Simulation summary

When the Mg-Pb-Bi compound Mg2PbBi2 [P-3m1, No. 164] is calculated with r²SCAN+rVV10, the energy above the convex hull is 0.0 meV atom⁻¹, the cohesion energy is 2.58 eV/atom, the D_calc is 7.28 g/cm³ and the SOC-corrected formation energy is -0.168 eV/atom.
When the calcium gold silicide Ca2AuSi [R3m, No. 160] is calculated with r²SCAN+rVV10, the shear modulus of elasticity is 15.5 GPa, the elastic modulus (E) is 40.1 GPa, the Poisson's ratio (μ) is 0.29, the D_calc is 4.34 g/cm³, the B is 26.7 GPa and the universal anisotropic index is 3.9.
We ran r2SCAN meta-GGA on the 193Ir nuclear gamma resonance (NGR) spectrum of Ba-Ca-La-Ir compound BaCaLa2Ir [P4/mmm, No. 123] and found that its chemical isomer shift of Ir relative to iridium metal is 3.42 mm/s.
We ran r2SCAN meta-GGA on the silver gold antimonide Ag6AuSb [P4/mmm, No. 123] and found that its unscreened plasma frequency is 6.31 eV, its rms Fermi velocity ⟨v_F²⟩^(1/2) is 9.85 ×10⁵ m/s, its product of resistivity and mean free path is 12.9 ×10⁻¹⁶ Ω m², its minimum plasma frequency is 6.03 eV, its Drude plasma energy (maximum over directions) is 6.83 eV and its figure of merit ρλ along the optimal transport axis is 11.4 ×10⁻¹⁶ Ω m².
When UH2Br [R-3m] is calculated with r²SCAN+rVV10 shifted to the HSE06 gap, the calculated onset–gap separation (E_onset − E_gap) is 0.00 eV, the threshold energy for direct absorption of 10 per micrometer is 1.69 eV, the absorption coefficient at 589 nm from direct transitions is 39 per μm and the η_max of an ideal 0.5 μm thick solar cell (direct transitions only) is 29.5 %.
When Y8CP3S3 [R-3m, No. 166] is calculated with r2SCAN meta-GGA, the C11 is 158 GPa, the C12 is 42.9 GPa, the C13 is 56.3 GPa, the C33 is 153 GPa, the C44 is 72.0 GPa and the C14 is -16.7 GPa.
When the yttrium iridium germanide Y4IrGe8 [Pmm2, No. 25] is calculated with r2SCAN meta-GGA, the Y 4d partial density of states at the Fermi level per eV per Y atom is 0.41, the Ir 5d partial density of states at the Fermi level per eV per Ir atom is 0.49, the Ge 4s partial density of states at the Fermi level per eV per Ge atom is 0.021 and the Ge 4p partial density of states at the Fermi level per eV per Ge atom is 0.27.
When the Mn-Fe compound Mn3Fe5 [Pmm2, No. 25] is calculated with r2SCAN meta-GGA, the largest sphere-integrated spin magnetisation is 3.26 μ_B.
We ran r2SCAN meta-GGA on the strontium gold gallium germanide Sr3AuGa3Ge2 [P-62m, No. 189] and found that its shear modulus of elasticity is 32.4 GPa, its elastic modulus (E) is 80.9 GPa, its Poisson's ratio (μ) is 0.25, its D_calc is 6.39 g/cm³, its B is 53.1 GPa and its universal anisotropic index is 0.73.
When the La-Mg-Ni compound La3MgNi3 [Cmcm, No. 63] is calculated with r2SCAN meta-GGA, the ε″ (interband, 3 eV) is 13 and the ε″ (interband, 5 eV) is 4.4.
When La4P3Se [Cmmm] is calculated with r²SCAN+rVV10, the formation energy from the elements is -2.0 eV/atom.
We ran r²SCAN+rVV10 shifted to the HSE06 gap on ordered Hg0.5Cd0.5S [P-4m2, No. 115] and found that its calculated onset–gap separation (E_onset − E_gap) is 0.02 eV, its threshold energy for direct absorption of 10 per micrometer is 2.51 eV, its absorption coefficient at 589 nm from direct transitions is 7.7 per μm and its η_max of an ideal 0.5 μm thick solar cell (direct transitions only) is 32.1 %.